Computed values

When Nb replacing Zr complexed with an O monovacancy in monoclinic ZrO2 (charge 0, spin 1/2, on the O site with 4 Zr at a mean 2.21 Å, about C1 symmetry, nucleus: Zr with 7 O at 2.05 to 2.27 Å, 3.57 Å from the atom with the most spin) is calculated with DD-PBE0 on HSE06 geometries (remark: hardly checked against measurements for such a metal; the isotropic part lacks core polarization), the axial hyperfine parameter b of ⁹¹Zr (defined by A∥ = a + 2b) is -0.40 MHz.